DFT results

Q: What does PBEsol give for Pb<sub>4</sub>CdS<sub>5</sub> (I4/mmm, #139) (+2% uniaxial strain along [100])?
A: The electron band mass is 0.23 m0.

Task: estimate the PBEsol result for Cs2Rb2Mg4Sb3As (I4mm).
Answer: electron band mass 0.30 m0

Task: estimate the r²SCAN+D4 result for C<sub>4</sub>H<sub>21</sub>NO<sub>6</sub> (P2<sub>1</sub>/m, #11) (at 2 GPa).
Answer: electron band mass 0.88 m0

Task: estimate the SCAN result for AlGaBSb<sub>3</sub> (Cm, #8) (remark: doubtful: the gap is so narrow that the bands may be inverted).
Answer: electron band mass 0.20 m0

Q: What does r²SCAN+rVV10 give for Pb<sub>3</sub>Sb<sub>2</sub>O<sub>8</sub> (C2/m, #12) (+1.5% biaxial strain in the (001) plane)?
A: The electron band mass is 0.40 m0.

Task: estimate the HLE17 result for K<sub>2</sub>CAs<sub>2</sub> (C2/m, #12).
Answer: electron band mass 1.51 m0

Task: estimate the HSE06 result for KVCl6 (F-43m) (-2% uniaxial strain along [111]) (remark: doubtful).
Answer: electron band mass 2.22 m0

Q: What does TASK give for ordered CdHf<sub>0.5</sub>Zr<sub>0.5</sub>N<sub>2</sub> (P2/m, #10) (on the lattice of Mg2HfZrN4) (remark: doubtful)?
A: The electron band mass is 0.93 m0.

Task: estimate the HSEsol result for CaZn2O3 (Immm) (on the lattice of SrZn2O3).
Answer: electron band mass 0.30 m0

Task: estimate the TM result for ZrScNO<sub>2</sub> (I2<sub>1</sub>2<sub>1</sub>2<sub>1</sub>, #24).
Answer: electron band mass 0.57 m0

Task: estimate the rVV10 result for C6H4F8N2O6 (P-1) (-1% uniaxial strain along [100]) (remark: doubtful).
Answer: electron band mass 7.49 m0

Q: What does HSE06+D3 give for gallium(II) sulfide (GaS) (R-3m, #166) (at 4 GPa)?
A: The electron band mass is 0.42 m0.

Task: estimate the HSE06+D3(BJ) result for C<sub>14</sub>H<sub>18</sub>Br<sub>2</sub>N<sub>2</sub>Pd (P-1, #2) (at 2 GPa).
Answer: electron band mass 3.54 m0

As measured, unstrained GaN (zincblende, F-43m) has an electron mass of 0.15 m_e (band edge).
Task: estimate the r2SCAN result for zinc-blende gallium nitride (F-43m, #216) (+1.6% uniaxial strain along [110]).
Answer: electron band mass 0.17 m0

Task: estimate the HSE06+D3 result for CH<sub>4</sub>N<sub>2</sub>Se (P4/nmm, #129).
Answer: electron band mass 0.73 m0

Q: What does rVV10 give for methane (CH<sub>4</sub>) (I-43m, #217) (at 0.5 GPa)?
A: The electron band mass is 0.64 m0.

Q: What does HSE06+D3(BJ) give for C<sub>10</sub>H<sub>8</sub>Cl<sub>2</sub>F<sub>2</sub>N<sub>2</sub>Pt (P-1, #2) (at 0.5 GPa)?
A: The electron band mass is 2.67 m0.

Q: What does vdW-DF3-opt1 give for Cs3O2S2Ta (Imm2, orthorhombic)?
A: The electron band mass is 0.55 m0.

Task: estimate the LDA result for CuK<sub>2</sub>Rb<sub>3</sub>AsP (R-3m, #166) (R-3m order with 100% unlike pairs).
Answer: electron band mass 0.18 m0

Task: estimate the optB88-vdW result for BaSe<sub>2</sub>Mo<sub>2</sub>O<sub>11</sub> (Cmc2<sub>1</sub>, #36) (+2.25% biaxial strain in the (010) plane, other dimensions held).
Answer: electron band mass 2.41 m0

Q: What does SCAN give for indium vanadate (InVO<sub>4</sub>) (I4<sub>1</sub>/a, #88)?
A: The electron band mass is 1.14 m0.

Q: What does LDA (VWN) give for cubic strontium stannate?
A: The electron band mass is 0.20 m0.

Task: estimate the LDA result for carbon disulfide (CS<sub>2</sub>) (Cmce, #64) (at 2 GPa).
Answer: electron band mass 0.45 m0

In experiments on SiO2 (amorphous), the electron mass is 0.5 m_e (film, tunnelling effective mass, thermally grown thin oxide, Fowler-Nordheim tunnelling).
Task: estimate the PBEsol result for keatite (SiO2) (P43212) (+1.2% shear strain between [001] and [110]).
Answer: electron band mass 0.53 m0